DFT results

At the r2SCAN level, Li4DyEr3S8 in R-3m, no. 166 shows a distance between the nearest erbium and sulfur atoms of 2.70 angstrom, a distance between the nearest lithium and sulfur atoms of 2.71 angstrom and a distance between the nearest dysprosium and sulfur atoms of 2.72 angstrom.
According to r2SCAN, NiCu5Ga2 in P4/mmm, no. 123 has a Ga 4p orbital occupancy per atom of 2.8 and an occupied Ga 4p band center relative to the Fermi level of -4.15 eV.
At the r2SCAN level, Zr2Au3Zn5 in Cmc21, no. 36 shows a total spin magnetic moment with spin-orbit coupling of 0.37 μB per formula unit.
According to r2SCAN, BaInGa2Ge in Imm2, no. 44 has a main component Vzz of the EFG tensor at Ba of 2.89 ×10²¹ V/m², a Ba quadrupolar asymmetry parameter ηQ of 0.73, a magnitude of the Ba quadrupole coupling constant of 16.5 MHz, a frequency of the uppermost Ba NQR line of 8.95 MHz, a main component Vzz of the EFG tensor at In of -5.72 ×10²¹ V/m² and an In quadrupolar asymmetry parameter ηQ of 0.84.
At the r2SCAN level, LaGa2Al6 in P4/mmm shows an imaginary part of the interband dielectric function at 0.5 eV of 79, an imaginary part of the interband dielectric function at 0.75 eV of 75, an imaginary part of the interband dielectric function at 1 eV of 62, an imaginary part of the interband dielectric function at 1.25 eV of 54, an imaginary part of the interband dielectric function at 1.5 eV of 56 and an imaginary part of the interband dielectric function at 2 eV of 39.
According to r2SCAN, Ni5SnSb in P4/mmm, no. 123 has a distance between the nearest nickel and antimony atoms of 2.53 angstrom, a nearest-neighbour Ni–Ni distance of 2.59 angstrom and a distance between the nearest nickel and tin atoms of 2.59 angstrom.
According to r2SCAN+rVV10, La3BiSb2 in Immm, no. 71 has a mean La Bader volume of 24.7 Å³, a mean Bi Bader volume of 46.6 Å³ and a mean Sb Bader volume of 45.6 Å³.
According to r2SCAN, Ac2O2Se in P-3m1, no. 164 has a bulk/shear modulus ratio of 1.93, a vl of 4.30 km s⁻¹, a transverse speed of sound of 2.38 km s⁻¹, a mean acoustic wave velocity of 2.65 km s⁻¹, a Debye temperature (ΘD) of 277 K and a minimum phonon thermal conductivity of 0.62 W/m·K.
According to r2SCAN + SOC, Rb2Zn2SnTe4 in C2/m has a valence-band spin splitting of 0.00 meV, a linear spin-splitting coefficient for holes of 0.00 eV Å, a spin-splitting energy ΔE (CB) of 0.00 meV and a conduction band spin splitting parameter αc of 0.00 eV Å.
At the HSE06 level, RbNiCrF6 in P312, no. 149 shows a largest sphere-integrated Cr moment magnitude of 2.44 Bohr magnetons and a largest sphere-integrated Ni moment magnitude of 1.76 Bohr magnetons.
According to r2SCAN, SrMg2 Laves phase has a worst-axis ρ0λ of 22.0 ×10⁻¹⁶ Ω m².
At the r2SCAN+rVV10 level, PbGa2Cl6 in C2/c shows a distance between the nearest gallium and chlorine atoms of 2.16 angstrom and a distance between the nearest lead and chlorine atoms of 2.69 angstrom.